First-principles data

* diamond cubic Si [Fd$\bar{3}$m], Se$_\text{Si}$–Au$_\text{Si}$, charge 0, spin 1/2, about Cs symmetry, nucleus: Si with 4 Si at 2.35 to 2.36 Å, 5.82 Å from the atom with the most spin, mean of 2 alike: HSE06 (remark: sensitive to the k-mesh; the isotropic part lacks core polarization) eigenvalue of A(²⁹Si) closest to zero -8.76 MHz, middle principal silicon-29 HFC value by magnitude -9.02 MHz, silicon-29 hyperfine interaction along the principal axis of strongest coupling -14.7 MHz